Simulation summary

| Formula | Space group | Method | Remark | ΔH_mix relative to YAgSeTe (R3̄m) and YAgSTe (R3̄m) [meV/atom] |
|---|---|---|---|---|
| Y₄Ag₄SeS₃Te₄ | Cm, monoclinic | DFT (LDA) | doubtful: it includes the strain energy of another functional's geometry | 3.508 |